| compound | symmetry | functional | result | lab value |
|---|---|---|---|---|
| Ca3Au4Sn4 | Immm, No. 71 | r2SCAN | interband ε2 at 0.5 eV 79; interband ε2 at 0.75 eV 59; interband ε2 at 1 eV 47; interband ε2 at 1.25 eV 34; interband ε2 at 1.5 eV 25; interband ε2 at 2 eV 15 | - |
| Ti2S3 | P-31c | r2SCAN | ⟨ε2^inter⟩ (800–2500 nm) 20 | - |
| CsRbTlBr3 | P2_1/m, No. 11 | r2SCAN+rVV10 | E_hull 45 meV/atom; cohesive energy per atom 3.02 eV atom⁻¹; density 4.48 g/cm3; formation energy with SOC -1.593 eV atom⁻¹ | - |
| FeOF | P2_1/c, No. 14 | r2SCAN+U | modulus of rigidity (G) 49.1 GPa; Young's modulus of elasticity 130 GPa; negative ratio of transverse to axial strain 0.33; density 4.58 g/cm3; bulk modulus (K) 118 GPa; AU 0.93 | FeOF (rutile, P42/mnm): density 4.55 g/cm³ (single crystal, X-ray density, X-ray cell) |
| Ag2TiF8 | P-3m1 | r2SCAN shifted to the HSE06 gap | n(E ⊥ c) at 589 nm 1.78; refractive index along the c axis at 589 nm 4.05 | - |
| Hf4NiIr3 | I4/mmm, No. 139 | r2SCAN | (ρλ)_max (worst transport axis) 12.8 ×10⁻¹⁶ Ω m²; spin polarization of the current -14 % | - |
| SrLaNi8B2 | P6/mmm, No. 191 | r2SCAN | density of states at the Fermi level 0.31 per eV per atom | - |
| Ir6ZnGa5 | Immm | r2SCAN | Ir 5d partial density of states at the Fermi level per eV per Ir atom 0.19; Zn 3d partial density of states at the Fermi level per eV per Zn atom 0.007; Ga 4s partial density of states at the Fermi level per eV per Ga atom 0.033; Ga 4p partial density of states at the Fermi level per eV per Ga atom 0.054 | - |
| MoFe3 | P4/mmm, No. 123 | r2SCAN | bandwidth of hyperbolic dispersion 0.00 eV; ⟨ε2^inter⟩ (800–2500 nm) 48 | - |
| Zr3Nb2Ga3 | P6_3/mcm, No. 193 | r2SCAN | 4d orbital population per Zr atom (occupied states) 3.0; occupied Zr 4d band centre relative to EF -1.36 eV; 4d orbital population per Nb atom (occupied states) 4.2; occupied Nb 4d band centre relative to EF -1.67 eV; 4s orbital population per Ga atom (occupied states) 1.1; occupied Ga 4s band centre relative to EF -6.45 eV | - |
| La4P3Se | Cmmm, No. 65 | r2SCAN+rVV10 | EFG Vzz (Se) -0.97 ×10²¹ V/m²; Se quadrupolar asymmetry parameter ηQ 0.85 | - |
| YIrPdSi2 | I-4m2 | r2SCAN | bandwidth of hyperbolic dispersion 0.00 eV; ⟨ε2^inter⟩ (800–2500 nm) 36 | - |
| Pb3O2Br2 | Pnma, No. 62 | r2SCAN+rVV10 | effective mass of electrons 0.48 m0 | - |
| Pd4Ag3Bi2 | P-3m1 | r2SCAN | calculated VBM–CBM gap 0.0 eV | - |
| Ca5Sb2Te2 | Cmce | r2SCAN+rVV10 | 5s orbital population per Sb atom (occupied states) 1.8; occupied Sb 5s band center relative to the valence band maximum -8.93 eV; 5p orbital population per Sb atom (occupied states) 5.0; occupied Sb 5p band center relative to the valence band maximum -1.99 eV; 5s orbital population per Te atom (occupied states) 1.9; occupied Te 5s band center relative to the valence band maximum -11.55 eV | - |
| Na3LiTeO5 | P-1, No. 2 | r2SCAN | ΔE(VB1–VB2) 0.00 eV | - |